{"formula": "reaction Rh(EtCp)(chd)* → Rh(cyclo[C(CHCH3)CHCHCHCH])(chd)* + H* on Rh(111) precovered with 7.6 CO per nm²", "case": "1.57 nm² cell, chd: 1,3-cyclohexadiene", "xc": "r²SCAN+rVV10//rev-vdW-DF2", "remark": "the same calculation in rev-vdW-DF2 missed its lab check on clean surfaces' barriers; the slab's lower magnetic state isn't used", "activation barrier from the adsorbed reactant [eV]": 0.41, "energy of the transition state less that on the clean surface, both relative to the gas [eV]": -0.68}
{"formula": "reaction IrO(MeCp)* → IrO* + (MeCp)* on Ir(100)", "xc": "r²SCAN+rVV10//rev-vdW-DF2", "remark": "the same calculation in rev-vdW-DF2 missed its lab check; an adsorbate's ring lies on the surface, and has nearly left its metal", "activation barrier from the adsorbed reactant [eV]": 0.15}